Computed values

BAlAs₂ (space group P4̄m2); DFT-LDA; atomic volume 18 Å³/atom
WSSe, sheet, -1% biaxial strain in its plane; GFN1-xTB (tight binding) (remark: without LO-TO splitting); maximum zone-center phonon frequency (no LO-TO splitting) 427 cm-1
GaNiMn₂N (space group P4/mmm); PW91; computed VBM–CBM gap 0.0 eV
Pt₃FeZr₂ (space group R3̄m); optB88-vdW (remark: doubtful); DOS within ~0.2 eV of EF 1.319 states/eV per atom
α-BiB₃O₆; GGA-PBEsol; direction-averaged hole mass mh (harmonic mean) 1.642 m₀
Cu₂CdO₃ (space group P3m1); GGA-PBE; computed VBM–CBM gap 0.0 eV
Zn₄SSe₂Te (space group P3m1); PW91; conduction-band effective mass 0.11 m₀
SnCoRu₂ (space group Fm3̄m); GGA-PBEsol; softest optical mode frequency at q = 0 (negative if unstable) 180.1 cm-1
Co₂CuS₄ (space group Fd3̄m), at 10 GPa; r²SCAN; DOS within ~0.4 eV of EF 0.395 states/eV per atom
Al₂NP (space group P3m1), +1.2% uniaxial strain along [1-100]; GGA-PBE; unit-cell parameter a 3.516 Å; lattice constant c 5.779 Å; density 2.677 g/cm3; mean nearest-neighbour distance 2.037 Å; shortest P nearest-neighbour distance 2.262 Å; first-shell P bond distance (max.) 2.373 Å
Sn₄Pb₄CuAu (space group C2); GGA-PBE; shortest Sn nearest-neighbour distance 2.750 Å; first-shell Sn bond distance (max.) 3.472 Å
GaAlP2 (space group Cm), -1.2% uniaxial strain along [010]; mBJ (remark: doubtful: the k-points may have missed a band edge, or a crossing of bands); conduction-band effective mass 0.38 m₀
ReLi₄O₄ (space group I4/m); GGA-PBEsol; DOS within ~0.2 eV of EF 0.184 states/eV per atom; spin polarization near EF 10.14 %; largest local spin magnetic moment μ_spin 0.052 μ_B
Al₅In (space group P2/m), on the lattice of CdAl5; GGA-PBE (remark: doubtful: the k-mesh, or the interpolation on it, may be too coarse); DOS within ~0.2 eV of EF 0.392 states/eV per atom
GeSb₂SeTe₃ (space group Cm), -2% biaxial strain in the (010) plane; rev-vdW-DF2; unit-cell parameter a 26.74 Å; lattice parameter b 4.267 Å; lattice constant c 7.150 Å; density 6.354 g/cm3; mean nearest-neighbour distance 2.888 Å; shortest Te nearest-neighbour distance 2.833 Å
TiScO₃ (space group R3̄c); r²SCAN (remark: doubtful: it includes the strain energy of another functional's geometry); heat of formation -3.3 eV per atom
Co₄FeCrGe₂ (space group R3̄m), on the lattice of CrFeRh4Ge2; GGA-PBEsol; mean nearest-neighbour distance 2.559 Å; average Co-site bond length (first coordination sphere) 2.694 Å
Zn₆MgSe₇ (space group R3m); PBE+D3(BJ); computed VBM–CBM gap 1.4 eV
Ti5MoIr6 (space group Pm), -0.75% biaxial strain in the (010) plane; PET-OMAD-S (machine-learned potential); atomic volume 15 Å³/atom
Sc₂YN₃ (space group Cmcm); DFT-LDA; computed VBM–CBM gap 0.4 eV
Ni₄Pd₂PtMn (space group P4mm); PET-OMat-S (machine-learned potential) (remark: without LO-TO splitting); maximum zone-center phonon frequency (no LO-TO splitting) 253 cm-1
ordered Cd₀.₅Mg₀.₅S (space group P3m1); GGA-PBEsol; atomic volume 24 Å³/atom
MnCaO₂ (space group I4₁/amd); DFT-LDA (remark: doubtful); direction-averaged hole mass mh (harmonic mean) 1.332 m₀
PdFeGeSi (space group P2₁); GGA-PBE (remark: doubtful); DOS within ~0.2 eV of EF 0.293 states/eV per atom
KTaO3 (space group Pm-3m), -2.4% biaxial strain in the (001) plane; GGA-PBEsol (remark: doubtful); direction-averaged hole mass mh (harmonic mean) 1.413 m₀
NbSi₆C₇ (space group R3m), +2% biaxial strain in the (0001) plane; r²SCAN; atomic volume 11 Å³/atom
Pd₃Rb₂Se₄ (space group Fddd), -0.5% uniaxial strain along [010]; GGA-PBEsol; computed VBM–CBM gap 0.8 eV
Zr2VSe6, sheet; BLYP; spin polarization near EF 83.11 %; largest local spin magnetic moment μ_spin 1.112 μ_B
Pb2ZrSnO6 (space group R3m), +0.8% biaxial strain in the (0001) plane; GGA-PBE; direction-averaged hole mass mh (harmonic mean) 0.861 m₀
CuO (space group P4₂/mmc), -1.2% biaxial strain in the (001) plane; GGA-PBE; DOS within ~0.2 eV of EF 0.557 states/eV per atom; ⟨vF⟩ 2.996 10⁵ m/s
TaWN2 (space group Imm2), +4.5% shear strain between [100] and [001]; LAK; DOS within ~0.2 eV of EF 0.345 states/eV per atom; ⟨vF⟩ 5.355 10⁵ m/s
ordered CsBr₀.₅I₀.₅ (space group P4/mmm); MACE-MPA-0 (machine-learned potential); heat of formation -1.8 eV per atom